formula & symmetry & system & functional & remark & result \\
\hline
AgS$_{2}$ & Pa$\bar{3}$ & neutral silver vacancy defect (VAg), calculated in a cell of 24 atoms & r2SCAN & - & density of states within about 0.4 eV of the Fermi level 0.433 states/eV per atom \\
CaLa$_{2}$Zn(0 0 1) surface & Immm & film thickness 12.3 Å & r²SCAN+D3(BJ) & - & surface energy 1.14 J/m2 \\
Co$_{7}$Rh$_{5}$ & P3m1 & iridium on the cobalt site (IrCo) (site 1 of 7), Ir doping level: 14.3% & SCAN & - & density of states within about 0.4 eV of the Fermi level 0.992 states/eV per atom; spin polarisation near the Fermi level -23.91 %; net spin moment of the cell 13.91 μB; largest spin moment on one atom 2.146 μB \\
MgN$_{2}$V & R$\bar{3}$m & - & SevenNet-0 (machine-learned potential) & without LO-TO splitting & highest zone-center phonon frequency 571 cm-1 \\
NaTl2AlF6 & Fm-3m & (110) surface, 5.9 Å film & r²SCAN+rVV10 & - & electron affinity 2.47 eV \\
PPd$_{3}$Pt & C2/m & zinc on the platinum site (ZnPt), site fraction 1/6 & r2SCAN & - & density of states within about 0.4 eV of the Fermi level 0.391 states/eV per atom \\
O$_{6}$Ta$_{2}$Zn(1 0 0) surface & Imm2 & film thickness 5.6 Å & r²SCAN+rVV10 & - & surface energy 1.11 J/m2 \\
GaLaNPd & P4/nmm & neutral lanthanum vacancy defect (VLa), 32-atom host supercell, chemical potentials taken from the elemental phases & PBEsol & - & formation energy 4.47 eV \\
Fe$_{3}$GeZr$_{2}$ & P6$_{3}$/mmc & silicon on the germanium site (SiGe), site fraction 1/6 & mBEEF & - & density of states within about 0.4 eV of the Fermi level 0.506 states/eV per atom; spin polarisation near the Fermi level -9.43 %; net spin moment of the cell 25.79 μB; largest spin moment on one atom 2.203 μB \\
Cd8Hg2TeS3Se6 & Pm & - & PBEsol & doubtful: the k-mesh, or the interpolation on it, may be too coarse & lattice constant a 7.435 Å; lattice constant b 4.283 Å \\
AlNTi(1 0 0) surface & I$\bar{4}$m2 & film thickness 8.3 Å & HSE06 & doubtful: it includes the strain energy of another functional's geometry & surface energy 1.12 J/m2 \\
Ag$_{2}$PRbS$_{2}$Se$_{2}$ & C2 & - & PBEsol & - & theoretical widest gap near the Fermi level 0.802 eV; theoretical gap between filled and empty levels 0.802 eV \\
Nb2WSe2Te4 & P3m1 & neutral Se vacancy (site 2 of 2), 36-atom cell & LDA & - & density of states within about 0.4 eV of the Fermi level 0.733 states/eV per atom \\
Au$_{6}$Cu$_{3}$Mg$_{5}$ & Amm2 & - & PET-MAD-S 1.6 (machine-learned potential) & - & formation energy -0.31 eV/atom \\
Ga$_{2}$In$_{3}$Mg$_{4}$ & - & slab model of the (110) surface, thickness: approx. 8 Å, indexing: ordered cell, substitution: Hg for outermost In & LDA & - & work function 4.03 eV \\
As$_{3}$B$_{4}$Ga$_{2}$Sb$_{3}$ & P3m1 & neutral arsenic vacancy defect (VAs) (next to 1 B), 36-atom host supercell, chemical potentials taken from the elemental phases & r2SCAN & - & formation energy 2.70 eV \\
FeMn$_{3}$(1 0 0) surface & I4/mmm & film thickness 3.5 Å & PBEsol & doubtful: the cells may differ in a second way, such as a distortion that only some of them made, so their differences needn't come from the stated change & work function 3.94 eV \\
orthorhombic ZnGeN2 & Pna21 & V substituting for Ge, 1 in 8 & optB86b-vdW+U+SOC & - & net spin moment of the cell 1 μB; largest spin moment on one atom 0.993 μB; largest orbital moment on one atom, in size 0.018 μB \\
MgHg2STe2 & Cm & neutral Hg vacancy (next to 2 S and 2 Te), 36-atom cell, from the pure elements & BEEF-vdW & doubtful: it includes the strain energy of another functional's geometry & formation energy 1.00 eV \\
BaCoF$_{6}$(11$\bar{2}$0) surface & R$\bar{3}$m & film thickness 3.6 Å & PBEsol & - & largest spin moment on one atom 0.766 μB \\
La$_{3}$P$_{2}$(11$\bar{2}$0) surface & R$\bar{3}$m & film thickness 4.1 Å & PET-OMAD-S (machine-learned potential) & - & surface energy 0.79 J/m2 \\
GeSiTi$_{2}$Zr$_{2}$ & P4mm & neutral antisite silicon on the germanium sublattice (SiGe), 24-atom host supercell, chemical potentials taken from the elemental phases & PBEsol & - & formation energy -0.06 eV \\
B$_{3}$Fe$_{7}$ & P6$_{3}$mc & carbon on the boron site (CB), site fraction 1/12 & PBEsol & - & lattice constant a 6.948 Å; lattice constant c 4.278 Å; mean distance from the doped site to its 6 nearest neighbours 1.966 Å; change in volume per atom -0.313 % \\
N$_{5}$Ta$_{3}$W$_{2}$ & Amm2 & neutral antisite tantalum on the tungsten sublattice (TaW) (site 1 of 2), 50-atom host supercell, chemical potentials taken from the elemental phases & r²SCAN+SOC & doubtful: it includes the strain energy of another functional's geometry & formation energy -2.43 eV \\
FeRh$_{2}$Ti$_{3}$(1 0 1) surface & P4/mmm & film thickness 11.2 Å & optB88-vdW & doubtful: it includes the strain energy of another functional's geometry & surface energy 2.59 J/m2 \\
MgZn2-type Cd$_{2}$Yb & - & - & optPBE-vdW & - & density of states within about 0.4 eV of the Fermi level 0.490 states/eV per atom \\
BrClIn$_{2}$O$_{8}$Sb$_{4}$ & I4/mmm & - & rMS-RPBEl & doubtful: it includes the strain energy of another functional's geometry & formation energy -1.14 eV/atom \\
RhTa$_{5}$(1 1 0) surface & P4/mmm & film thickness 4.6 Å & r²SCAN+D3(BJ)-ATM & - & work function 4.48 eV \\
GaNi$_{5}$Se$_{2}$ & I4/mmm & - & r2SCAN & - & density of states within about 0.2 eV of the Fermi level 0.509 states/eV per atom \\
AlCa$_{3}$O & Pm$\bar{3}$m & - & SCAN & - & theoretical band gap 0.00 eV \\
AgAu$_{3}$Zn$_{8}$Zr$_{4}$ & Imm2 & - & PBEsol & - & density of states within about 0.4 eV of the Fermi level 0.478 states/eV per atom; energy of mixing from ZrAuZn2 and ZrAgZn2 in the Cmcm structure 0.989 meV/atom \\
Cs4KH5 & - & (11-20) film, about 9 Å thick (on the ordered crystal's own axes), with Li for the outermost Cs & PBEsol+D3(BJ) & - & ionization energy 3.65 eV \\